Calculated properties

formula	symmetry	system	method	remark	result
Cd₃MgSe₄	R3m	-	vdW-DF-C09	-	volume per atom 28.1 Å^3/atom
SnAuZr₆	Pm3̄	-	PET-OMAD-S (machine-learned potential)	-	longitudinal acoustic velocity (polycrystalline average) 4.516 km s⁻¹; polycrystalline transverse sound velocity 2.405 km s⁻¹; Debye temperature ΘD from the average sound velocity 290.9 K
GaTi₄S₈	F4̄3m	-	DFT (PBEsol)	-	density of states within about 0.4 eV of the Fermi energy 0.609 states/eV per atom; shear modulus (VRH average) 31.44 GPa; Hill-averaged Young's modulus 82.11 GPa; elastic constant C11 112.3 GPa; elastic constant C12 49.46 GPa; elastic constant C44 31.44 GPa
Nb₂TaCN₂	P3̄m1	-	DFT (r2SCAN)	-	computed band gap 0.00 eV
MnHgMg₂Te₄	P3m1	-	LDA (VWN)	not the ground state	max. atomic spin moment ms 4.406 μB
Al₂CoCu₂Nb	Pmma	uniaxial [010] strain of +2%	DFT (r2SCAN)	-	longest Cu bond length in the first coordination shell 2.992 Å; mean lateral strain ε_lat -0.878 %
Pt₃Se₄Te₂	Cm	pressure: 3 GPa	rev-vdW-DF2	-	volume per atom 21.0 Å^3/atom
NiPd₄Co₅	P3m1	+2% strain along the [11̄00] axis, no transverse cell relaxation	DFT (PBEsol)	-	mean NN distance 2.511 Å; shortest Ni–X distance (X in the first shell) 2.437 Å; longest Ni bond length in the first coordination shell 2.653 Å
Mg₂Be₄SeTe₅	Cm	pressure: 3 GPa	DFT (r2SCAN)	doubtful	electron band mass 0.37 m_0
Cu₂AgNi	P2/m	-	DFT (PBEsol)	-	volume per atom 12.5 Å^3/atom
InNi₂PdSb	P3m1	-	LAK	doubtful: it includes the strain energy of another functional's geometry	heat of formation -0.15 eV per atom
InCuSrS₃	Cmcm	uniaxial [001] strain of -0.5%	DFT (r2SCAN)	-	total energy per atom referenced to zero strain 0.141 meV/atom; tension-positive uniaxial stress -0.367 GPa